Calculated properties

With r2SCAN, we obtain for Dy₅Pd₂In₄ (space group Pbam, No. 55) a Vzz(Pd) of 12.9 ×10²¹ V/m², a (Vxx − Vyy)/Vzz at the Pd site of 0.42, a size of the Pd NMR quadrupolar coupling CQ of 206 MHz and a highest zero-field quadrupole resonance frequency of the Pd nuclei of 59.8 MHz.
With r2SCAN+rVV10, we obtain for Ba₄SnTe₅ (space group I4/mmm, No. 139) a Vzz(Sn) of -3.54 ×10²¹ V/m² and a (Vxx − Vyy)/Vzz at the Sn site of 0.00.